Computed values

We ran PBEsol on Br1 Cl1 S2 Sn3 (space group Cm) (on the lattice of Pb3S2BrCl) and found that its mean distance to the closest neighbouring atom is 2.723 Å and its mean bond length between the Sn site and its 6 nearest neighbours is 2.954 Å.
We ran r²SCAN on YTi2N3 (space group I4/mmm) (on the lattice of YZr2N3) and found that its mean distance to the closest neighbouring atom is 2.117 Å and its mean bond length between the Ti site and its 6 nearest neighbours is 2.311 Å.
We ran r²SCAN on Ge1 O4 Zn2 (space group I-42m) (on the lattice of Zn2SiO4) and found that its mean distance to the closest neighbouring atom is 1.800 Å and its mean bond length between the Ge site and its 4 nearest neighbours is 1.744 Å.
When Bi2 Ga4 Se1 Sn1 (space group I-42m) (on the lattice of Ga4SnSb2Se) is calculated with r²SCAN, the mean distance to the closest neighbouring atom is 2.589 Å and the mean bond length between the Bi site and its 4 nearest neighbours is 2.675 Å.
We ran r²SCAN on F6 La1 W1 (space group Fm-3m) (on the lattice of ScWF6) and found that its mean distance to the closest neighbouring atom is 1.933 Å and its mean bond length between the La site and its 6 nearest neighbours is 2.143 Å.
When RbHgAlF6 (space group P312) (on the lattice of RbHgGaF6) is calculated with HSE06, the mean distance to the closest neighbouring atom is 2.004 Å and the mean bond length between the Al site and its 6 nearest neighbours is 1.827 Å.
We ran r²SCAN on Al2 As1 O8 P1 (space group Cmmm) (on the lattice of Al2PSbO8) and found that its mean distance to the closest neighbouring atom is 1.797 Å and its mean bond length between the As site and its 6 nearest neighbours is 1.879 Å.
When Be1 S4 Zn3 (space group P-43m) (+1.6% uniaxial strain along [001], other dimensions held) is calculated with r²SCAN, the mean distance to the closest neighbouring atom is 2.225 Å, the distance from sulfur to the closest atom in its first coordination shell is 2.159 Å and the longest center-to-vertex distance in the S coordination polyhedron is 2.337 Å.